{"compound": "InAs subjected to a strain of −2%", "method": "HSE with spin-orbit coupling, exact exchange interpolated by composition", "height of the lowest X or L valley [eV]": 1.10}
{"compound": "Ga2In2As3P subjected to a strain of +1.9%", "method": "HSE with spin-orbit coupling, exact exchange interpolated by composition", "height of the lowest X or L valley [eV]": 0.537}